DFT results

Compound	Space group	System	Theory	Remark	Result
Y6C2NTe3	C2/m, #12	(010) slab, 11.3 Å film	GGA-PBEsol	-	density of states N(E) averaged over approximately E_F ± 0.2 eV 0.380 states/eV per atom
Fe7Pt6	R-3m	(10-11) surface, 8.1 Å film	GGA-PBEsol	-	density of states N(E) averaged over approximately E_F ± 0.2 eV 0.838 states/eV per atom; near-E_F spin polarization -49.17 %; largest atomic spin magnetic moment 3.122 μB
MgY3Ir3Zn2	Amm2	(010) surface, 18.3 Å film	HSE12s	-	density of states N(E) averaged over approximately E_F ± 0.2 eV 0.367 states/eV per atom
intermetallic BaMg3La2	P4/mmm, #123	(110) slab, 11.3 Å film	BEEF-vdW	-	density of states N(E) averaged over approximately E_F ± 0.2 eV 1.245 states/eV per atom
titanium germanide (Ti5Ge)	Cmmm, #65	(100) slab, 5.8 Å film	HISS	-	density of states N(E) averaged over approximately E_F ± 0.2 eV 0.514 states/eV per atom
intermetallic ScZr2Co	-	(100) thin film, about 9 Å thick (on the ordered crystal's own axes), with Fe for the outermost Co	GGA-PBEsol	-	density of states N(E) averaged over approximately E_F ± 0.2 eV 1.388 states/eV per atom; near-E_F spin polarization -7.66 %; largest atomic spin magnetic moment 1.196 μB
SrCaSi4	P-3m1	(11-20) surface, 5.9 Å film	r²SCAN	doubtful	density of states N(E) averaged over approximately E_F ± 0.2 eV 0.353 states/eV per atom
B2 ScZn	-	-	DFT-LDA	-	density of states N(E) averaged over approximately E_F ± 0.2 eV 1.001 states/eV per atom; average Fermi velocity 3.251 10⁵ m/s
hafnium titanium silicide (Hf2TiSi2)	P4/mbm, #127	(100) slab, 10.1 Å film	HSE	-	density of states N(E) averaged over approximately E_F ± 0.2 eV 0.623 states/eV per atom
intermetallic ScPtAl	Pnma, #62	(001) slab, 3.8 Å film	r2SCAN+SOC	-	density of states N(E) averaged over approximately E_F ± 0.2 eV 0.615 states/eV per atom
TiNb2CN2	I4/mmm, #139	-	r²SCAN	-	density of states N(E) averaged over approximately E_F ± 0.2 eV 0.335 states/eV per atom
CrIr	Pmma	-	rMS-RPBEl	-	density of states N(E) averaged over approximately E_F ± 0.2 eV 0.823 states/eV per atom
intermetallic ZrCoGa2	Cmcm, #63	(010) slab, 9.4 Å film	r2SCAN+rVV10	-	density of states N(E) averaged over approximately E_F ± 0.2 eV 0.750 states/eV per atom
indium gallium telluride (In3Ga2Te5)	I4/mmm, #139	-	HSE12	-	density of states N(E) averaged over approximately E_F ± 0.2 eV 0.357 states/eV per atom
intermetallic PtPd5Ag4	P4/mmm, #123	(110) slab, 7.9 Å film	HSE	-	density of states N(E) averaged over approximately E_F ± 0.2 eV 0.422 states/eV per atom
intermetallic Mg2ScPd2	P-3m1, #164	(11-20) slab, 9.0 Å film	HSE	-	density of states N(E) averaged over approximately E_F ± 0.2 eV 0.456 states/eV per atom
vanadium nickel germanide (VNi6Ge6)	P6/mmm, #191	(10-11) slab, 11.3 Å film	r²SCAN	-	density of states N(E) averaged over approximately E_F ± 0.2 eV 0.593 states/eV per atom; near-E_F spin polarization -30.96 %; largest atomic spin magnetic moment 2.349 μB
intermetallic V3CoNi2	P4/mmm, #123	(110) slab, 7.1 Å film	GGA-PBEsol	-	density of states N(E) averaged over approximately E_F ± 0.2 eV 1.428 states/eV per atom
scandium palladium germanide (ScPd7Ge2)	I4/mmm, #139	(100) slab, 8.0 Å film	GGA-PBEsol	-	density of states N(E) averaged over approximately E_F ± 0.2 eV 0.397 states/eV per atom
intermetallic V9Ir	C2/m, #12	(010) slab, 6.3 Å film	HSE	-	density of states N(E) averaged over approximately E_F ± 0.2 eV 0.889 states/eV per atom
YRh2As2	P4/nmm	(100) surface, 8.3 Å film	GGA-PBEsol	-	density of states N(E) averaged over approximately E_F ± 0.2 eV 0.570 states/eV per atom
Ba2CaCu2ZnO6	P4/mmm, #123	(101) slab, 7.3 Å film	r²SCAN	-	density of states N(E) averaged over approximately E_F ± 0.2 eV 0.387 states/eV per atom
intermetallic Y3PdCu2	P4/mmm, #123	-	r2SCAN+rVV10	-	density of states N(E) averaged over approximately E_F ± 0.2 eV 0.685 states/eV per atom
intermetallic PtNi4CuAl4	Amm2, #38	(010) slab, 7.6 Å film	BEEF-vdW	-	density of states N(E) averaged over approximately E_F ± 0.2 eV 0.564 states/eV per atom